Calculated properties

When an O vacancy plus N close to the interface between monoclinic-phase HfO2(001) and amorphous SiO2 (within non-crystalline SiO2, 0.6 Å from interface no. 1) is calculated with r2SCAN (remark: one site in one model; the defect moves or rebonds away from this site; includes a wider rearrangement of the stack; the same calculation in HSE06 missed its lab check), the transition level above valence band of monoclinic HfO2 (+1/-1) is 1.93 eV.